When MgBiAgCl6 (No. 163) is calculated with r2SCAN+rVV10, the centre of gravity of the occupied Cl 3p states with respect to the top of the valence band is -2.45 eV.

We ran r2SCAN+rVV10 on Cs3La2Br9 (R-3c) and found that its centre of gravity of the occupied Br 4p states with respect to the top of the valence band is -1.05 eV.

When KAgUTe$_3$ (Cmcm) is calculated with r2SCAN+rVV10, the centre of gravity of the occupied U 5f states with respect to the top of the valence band is -0.51 eV, the number of 5s electrons per tellurium atom in filled states is 1.7, the centre of gravity of the occupied Te 5s states with respect to the top of the valence band is -10.51 eV, the number of 5p electrons per tellurium atom in filled states is 4.5 and the centre of gravity of the occupied Te 5p states with respect to the top of the valence band is -1.96 eV.

We ran r2SCAN+rVV10 on Tl3Y3HfTe8 (R-3m) and found that its centre of gravity of the occupied Te 5s states with respect to the top of the valence band is -11.17 eV, its number of 5p electrons per tellurium atom in filled states is 4.5 and its centre of gravity of the occupied Te 5p states with respect to the top of the valence band is -2.66 eV.

When Cs$_2$Rb$_3$NpS$_6$ (C2/m) is calculated with r2SCAN+rVV10, the centre of gravity of the occupied Np 5f states with respect to the top of the valence band is -1.15 eV, the number of 3p electrons per sulfur atom in filled states is 4.7 and the centre of gravity of the occupied S 3p states with respect to the top of the valence band is -1.34 eV.

We ran r2SCAN+rVV10 on Ba$_{14}$Sn$_3$As$_{12}$ (R3) and found that its centre of gravity of the occupied As 4s states with respect to the top of the valence band is -9.35 eV, its number of 4p electrons per arsenic atom in filled states is 4.7 and its centre of gravity of the occupied As 4p states with respect to the top of the valence band is -1.18 eV.

We ran r2SCAN+rVV10 on AgCrP$_2$Se$_6$ (C2) and found that its centre of gravity of the occupied Se 4p states with respect to the top of the valence band is -3.15 eV.

When Na$_2$CaCeTe$_4$ (P2/m) is calculated with r2SCAN+rVV10, the centre of gravity of the occupied Te 5p states with respect to the top of the valence band is -1.31 eV.

We ran r2SCAN+rVV10 on Ba$_2$InGaSe$_5$ (Cmc2$_1$) and found that its centre of gravity of the occupied Ga 4s states with respect to the top of the valence band is -6.69 eV, its number of 4p electrons per gallium atom in filled states is 1.7, its number of 4p electrons per selenium atom in filled states is 4.9 and its centre of gravity of the occupied Se 4p states with respect to the top of the valence band is -1.62 eV.

When K$_4$Np$_3$S$_8$ (R$\bar{3}$m) is calculated with r2SCAN+rVV10, the centre of gravity of the occupied S 3p states with respect to the top of the valence band is -1.81 eV.

When Cs$_2$Ge$_3$I$_8$ (C2/m) is calculated with r2SCAN+rVV10, the centre of gravity of the occupied I 5p states with respect to the top of the valence band is -1.61 eV.

We ran r2SCAN+rVV10 on RbZnScSe$_3$ (Cmcm) and found that its centre of gravity of the occupied Se 4p states with respect to the top of the valence band is -2.11 eV.

We ran r2SCAN+rVV10 on HgSb$_2$Se$_4$ (C2/m) and found that its centre of gravity of the occupied Se 4p states with respect to the top of the valence band is -2.48 eV.

We ran r2SCAN+U on PuCsBr6 (No. 166) and found that its centre of gravity of the occupied Br 4p states with respect to the top of the valence band is -1.46 eV.

When CsBiCdCl$_6$ (P312) is calculated with r2SCAN+rVV10, the centre of gravity of the occupied Cd 4d states with respect to the top of the valence band is -6.62 eV, the number of 3p electrons per chlorine atom in filled states is 5.6 and the centre of gravity of the occupied Cl 3p states with respect to the top of the valence band is -1.49 eV.

We ran r2SCAN+rVV10 on Ga2Te5 (Cmc21) and found that its centre of gravity of the occupied Te 5p states with respect to the top of the valence band is -2.57 eV.

When Na$_2$HgSnI$_6$ (R3) is calculated with r2SCAN+rVV10, the centre of gravity of the occupied I 5p states with respect to the top of the valence band is -1.77 eV.

We ran r2SCAN+rVV10 on CuGaBr4 (P-42c) and found that its centre of gravity of the occupied Br 4p states with respect to the top of the valence band is -3.35 eV.

When Ba$_2$BiInSe$_5$ (Cmc2$_1$) is calculated with r2SCAN+rVV10, the centre of gravity of the occupied In 5s states with respect to the top of the valence band is -5.84 eV, the number of 5p electrons per indium atom in filled states is 1.6, the number of 4p electrons per selenium atom in filled states is 4.9 and the centre of gravity of the occupied Se 4p states with respect to the top of the valence band is -1.69 eV.

When manganese thiogallate (P$\bar{4}$2m) is calculated with r2SCAN, the centre of gravity of the occupied S 3p states with respect to the top of the valence band is -2.89 eV.

We ran r2SCAN+rVV10 on K$_2$NaInI$_6$ (R3) and found that its centre of gravity of the occupied I 5p states with respect to the top of the valence band is -0.99 eV.

We ran r2SCAN+rVV10 on Rb3CeBi2Te6 (C2/m) and found that its centre of gravity of the occupied Bi 6s states with respect to the top of the valence band is -11.03 eV, its number of 6p electrons per bismuth atom in filled states is 2.5, its number of 5s electrons per tellurium atom in filled states is 1.8, its centre of gravity of the occupied Te 5s states with respect to the top of the valence band is -10.60 eV, its number of 5p electrons per tellurium atom in filled states is 4.7 and its centre of gravity of the occupied Te 5p states with respect to the top of the valence band is -2.08 eV.

When URb2Se3S (No. 71) is calculated with r2SCAN+rVV10, the centre of gravity of the occupied Se 4p states with respect to the top of the valence band is -1.66 eV, the number of 3p electrons per sulfur atom in filled states is 4.4 and the centre of gravity of the occupied S 3p states with respect to the top of the valence band is -2.55 eV.

When USc2Rb3Te6 (No. 12) is calculated with r2SCAN+rVV10, the centre of gravity of the occupied U 5f states with respect to the top of the valence band is -0.19 eV, the number of 5s electrons per tellurium atom in filled states is 1.7, the centre of gravity of the occupied Te 5s states with respect to the top of the valence band is -11.22 eV, the number of 5p electrons per tellurium atom in filled states is 4.8 and the centre of gravity of the occupied Te 5p states with respect to the top of the valence band is -2.85 eV.